Simulation summary

Task: estimate the r²SCAN+rVV10 result for TiNi6Ge6 (P6/mmm).
Answer: net magnetic moment 0.1 μB per atom

Q: What does SCAN give for tetragonal Cd2B2SiO7 (P-421m, No. 113)?
A: The mean electron effective mass is 0.40 electron masses.

Q: What does r²SCAN give for monoclinic PdAu2F5 (C2/m, No. 12) (remark: doubtful: the average over energy may be far from the value at the Fermi level itself, and can even change the other way)?
A: The density of states within about 0.2 eV of the Fermi level is 0.334 states/eV per atom.

Q: What does WC give for Lu3Co2Zn (P4/mmm)?
A: The net magnetic moment is 0.1 μB per atom.